With r2SCAN+rVV10, we obtain for the band of the umbrella of CH3 bonded to Si (3 modes per cell) at the reacting site after the step N-H* + SiMe3(NMe2) → N-SiMe3* + HNMe2 on amorphous Si₃N₄ surface terminated with 4.3 NH₂ and 4.3 NH groups per nm² (1.2 nm² surface cell) (remark: such values missed their lab check in r2SCAN+rVV10; one small patch, and a learned potential made the glass; the product may have lower forms) a lowest harmonic frequency in the band of 1246 cm^-1, a position of the band's highest-lying mode in the harmonic approximation of 1265 cm^-1, a harmonic infrared absorption frequency for surface-normal polarisation of 1263 cm^-1 and an infrared absorption wavenumber (harmonic approx., in-plane field) of 1253 cm^-1.

With r2SCAN+rVV10, we obtain for the band of the umbrella of CH3 bonded to Si (2 modes per cell) at the reacting site after the step O-H* + SiMe3(OMe) → O-SiMe2(OMe)* + CH4 on OH-terminated amorphous SiO₂ (4.1 OH nm⁻²) (1.5 nm² surface cell) (remark: such values missed their lab check in r2SCAN+rVV10; one small patch, and a learned potential made the glass; the product may have lower forms) a lowest harmonic frequency in the band of 1277 cm^-1 and a position of the band's highest-lying mode in the harmonic approximation of 1285 cm^-1.

With r2SCAN+rVV10, we obtain for the band of the O-H stretch of OH bonded to Hf and Si (2 modes per cell) at the reacting site after the step O-H* + HfCl4 → O-HfCl3* + HCl on (111) face of silicon with one OH grafted onto each outermost silicon atom (1.2 nm² surface cell) (remark: an idealized termination; the product may have lower forms) a lowest harmonic frequency in the band of 3665 cm^-1 and a position of the band's highest-lying mode in the harmonic approximation of 3692 cm^-1.

With r2SCAN+rVV10, we obtain for the band of the scissor of CH2 bonded to two C (2 modes per cell) at the reacting site after the step Ru(EtCp)2 → C14H17Ru* + H* (Ru(EtCp)2 dissociates at a C-H bond of an ethyl's CH3) on clean (111) surface of iridium (1.0 nm² surface cell) (remark: such values missed their lab check in r2SCAN+rVV10; the product may have lower forms) a lowest harmonic frequency in the band of 1441 cm^-1 and a position of the band's highest-lying mode in the harmonic approximation of 1447 cm^-1.